DFT results

* trigonal ordered W0.5Mo0.5Se0.5S1.5 (P3m1): MACE-MPA-0+D3(BJ) (machine-learned potential) Hill shear modulus 39.48 GPa, polycrystalline Young's modulus (Hill) 98.73 GPa, mixing enthalpy with respect to P-6m2 WMoSe4 and P-6m2 WMoS4 1.312 meV per atom, Poisson's ratio from the Hill-averaged bulk and shear moduli 0.251
* (001) NaCl-type LiI surface, 14.8 Å thick film: RPBE valence band maximum below the vacuum level 5.80 eV; vs observed: LiI (Fm-3m): ionisation energy 7.3 eV (photoemission threshold)
* (001) orthorhombic FeB surface (Pnma), 4.0 Å thick film: GGA-PBE work function φ 4.78 eV; vs observed: FeB (Pnma): work function 3.6 eV
* SbI3Cl3F5 (P1): PBE+D3(BJ) effective mass of electrons 2.15 mₑ